Simulation summary

[LDA] Bi2 Mn1 Te4 (R3̄m), nanosheet, 1 layer (remark: not the ground state): E_vac − E_VBM = 4.86 eV
[PBE] In1 N1, slab cut parallel to the (110) plane, about 8 Å thick, with Al for the outermost In: WF = 5.02 eV
[PBEsol] TiReSi (P31m), Mo substituting for Re, 1 in 9: energy of substitution = 0.44 eV
[LDA] Al2 As2 Ga1 P1 (Cm), Cuᵢ[0] defect, 36-atom cell, from the pure elements (remark: doubtful: it includes the strain energy of another functional's geometry): defect formation enthalpy ΔHf = 1.74 eV
[r²SCAN] Ba2 Nb1 S6 Ti1 (P3̄m1): ρ_calc = 4.303 g/cm³, average distance from each atom to its closest neighbor = 2.645 Å, lattice constant a = 6.858 Å, c = 5.758 Å, average distance between Ti and its 6 nearest neighbours = 2.447 Å, average distance between Nb and its 6 nearest neighbours = 2.464 Å
[PBEsol] TiNiSi2 (Pmmn), (100) surface, 9.6 Å film: average distance from each atom to its closest neighbor = 2.337 Å, film thickness measured between the outermost atomic centers = 8.037 Å, closest atom–atom distance = 2.245 Å
[r2SCAN+D3(BJ)] orthorhombic AgF₂, nanosheet, 2 layers: cleavage energy Ecl = 0.70 J m⁻²
[PBE] As1 Nb1 P1 Ta1 (Imm2), (010) surface, 6.8 Å film: WF = 4.66 eV